compound & symmetry & system & method & remark & result \\
\hline
triclinic Fe$_4$As$_3$PTe$_4$ & #1 & - & r2SCAN meta-GGA & - & highest Γ-point phonon frequency of the simulation cell 389.8 cm-1; mixing enthalpy with respect to P21/c FePTe and P21/c FeAsTe 5.061 meV/atom \\
CuAu-ordered AlGaN$_2$ & - & - & r2SCAN meta-GGA & - & highest Γ-point phonon frequency of the simulation cell 721.3 cm-1; mixing enthalpy with respect to F-43m AlN and F-43m GaN 0.868 meV/atom \\
rhombohedral RbSnBr$_3$ & #167 & - & HSE06 hybrid DFT & - & highest Γ-point phonon frequency of the simulation cell 149.1 cm-1 \\
tetragonal Ga$_2$Te$_3$ & #109 & - & DFT (PBEsol) & - & highest Γ-point phonon frequency of the simulation cell 252.5 cm-1 \\
orthorhombic Na$_2$Ni$_3$Se$_4$ & #69 & - & r2SCAN meta-GGA & - & highest Γ-point phonon frequency of the simulation cell 314.9 cm-1 \\
cubic MgAu$_4$Sn & #216 & - & SevenNet-0 (machine-learned potential) & - & highest Γ-point phonon frequency of the simulation cell 201.8 cm-1 \\
CrCu2ScN & P4/mmm & - & GAM & doubtful & highest Γ-point phonon frequency of the simulation cell 580.6 cm-1 \\
monoclinic Bi$_2$Te$_3$ & #12 & - & DFT-LDA & - & highest Γ-point phonon frequency of the simulation cell 141.2 cm-1 \\
tetragonal Sr$_2$As & #139 & - & GAM & - & highest Γ-point phonon frequency of the simulation cell 164.1 cm-1 \\
orthorhombic CsRb$_4$Cl$_5$ & #71 & - & r2SCAN meta-GGA & - & highest Γ-point phonon frequency of the simulation cell 151.6 cm-1 \\
tetragonal V$_4$Rh$_4$ZnIn$_3$ & #107 & - & r2SCAN meta-GGA & - & highest Γ-point phonon frequency of the simulation cell 321.4 cm-1 \\
orthorhombic In$_5$AsP$_2$SO$_2$ & #25 & - & DFT (PBEsol) & - & highest Γ-point phonon frequency of the simulation cell 505.7 cm-1 \\
tetragonal TiSnO$_4$ & #109 & - & HSE06 hybrid DFT & - & highest Γ-point phonon frequency of the simulation cell 796.1 cm-1; mixing enthalpy with respect to P42/mnm SnO$_2$ and P42/mnm TiO$_2$ 42.38 meV/atom \\
orthorhombic Ca$_2$VO$_3$ & #71 & -1.6% uniaxial strain along [010] & PET-OMat-S (machine-learned potential) & - & highest Γ-point phonon frequency of the simulation cell 490.5 cm-1; elastic strain energy 2.404 meV/atom; axial stress under uniaxial loading (tensile positive) -3.834 GPa \\
CuAgO & Cmcm & - & r2SCAN meta-GGA & - & highest Γ-point phonon frequency of the simulation cell 646.6 cm-1 \\
triclinic RbCdIrBr$_5$Cl & #1 & - & r2SCAN meta-GGA & - & highest Γ-point phonon frequency of the simulation cell 293.2 cm-1; mixing enthalpy with respect to P312 RbCdIrCl$_6$ and P312 RbCdIrBr$_6$ -0.487 meV/atom \\
defect stannite ZnGa$_2$Se$_4$ & - & - & r²SCAN+D3(BJ)-ATM & - & highest Γ-point phonon frequency of the simulation cell 274.4 cm-1 \\
orthorhombic TiTaWAl & #44 & - & r2SCAN meta-GGA & doubtful: differences from other cells or methods may come from unequal k-meshes, smearings or other settings & highest Γ-point phonon frequency of the simulation cell 345.9 cm-1 \\
cubic FeGe & #221 & - & r2SCAN meta-GGA & - & highest Γ-point phonon frequency of the simulation cell 300.9 cm-1 \\
monoclinic Cu$_2$CdGeSeSTe$_2$ & #8 & - & PET-OMat-S (machine-learned potential) & - & highest Γ-point phonon frequency of the simulation cell 292.0 cm-1; mixing enthalpy with respect to Fmm2 Cu$_2$CdGeSe$_2$Te$_2$ and Fmm2 Cu$_2$CdGeS$_2$Te$_2$ -1.374 meV/atom \\
tetragonal AgAlSnS$_4$ & #82 & - & DFT (PBEsol) & - & highest Γ-point phonon frequency of the simulation cell 439.9 cm-1 \\
monoclinic Sn$_6$Se$_2$Te$_3$S & #5 & - & r2SCAN meta-GGA & doubtful: the cells may differ in a second way, such as a distortion that only some of them made, so their differences needn't come from the stated change & highest Γ-point phonon frequency of the simulation cell 192.6 cm-1 \\
orthorhombic Sn$_3$Pb$_2$S$_2$Se$_3$ & #44 & - & DFT (PBEsol) & doubtful: differences from other cells or methods may come from unequal k-meshes, smearings or other settings & highest Γ-point phonon frequency of the simulation cell 199.3 cm-1 \\
triclinic AgMnInS$_3$ & #1 & +2% biaxial strain in the (001) plane & DFT (PBEsol) & - & highest Γ-point phonon frequency of the simulation cell 325.2 cm-1; largest local magnetic moment (spin contribution) 4.000 μ_B; elastic strain energy 4.514 meV/atom; average in-plane normal stress (+ tensile, − compressive) 1.622 GPa \\